DFT results

## Zr2Zn3 (P4/mbm), neutral Zr vacancy, 30-atom cell
WC results
electronic density of states near the Fermi level (within about 0.4 eV): 0.691 states/eV per atom

## Cu2SiTe3 (Cm), neutral antisite Si on the Te sublattice (Si_Te) (next to 2 Cu and 2 Si), 30-atom cell
HSE06 results
electronic density of states near the Fermi level (within about 0.4 eV): 0.196 states/eV per atom

## AlBaP2O8 (P-3m1), neutral H interstitial defect (H_i), 36-atom cell
rev-vdW-DF2 results
electronic density of states near the Fermi level (within about 0.4 eV): 0.421 states/eV per atom

## Ti4N3 (Cmmm), neutral Ti self-interstitial (Ti_i), 28-atom cell
r2SCAN results
electronic density of states near the Fermi level (within about 0.4 eV): 0.475 states/eV per atom

## Nb3B2 (P4/mbm), Ge substituting for Nb (6-fold site), 1 in 18
r2SCAN results
electronic density of states near the Fermi level (within about 0.4 eV): 0.319 states/eV per atom

## CuSbSnS4 (Imma)
r2SCAN results
electronic density of states near the Fermi level (within about 0.4 eV): 0.220 states/eV per atom

## BiTi3 (C2/c), Hf dopant on a Ti site (Hf_Ti) (10-fold site), 1 in 24
HISS results
electronic density of states near the Fermi level (within about 0.4 eV): 0.624 states/eV per atom

## V5P3 (P63/mcm), Te dopant on a P site (Te_P), 1 in 12
PBEsol results
electronic density of states near the Fermi level (within about 0.4 eV): 0.908 states/eV per atom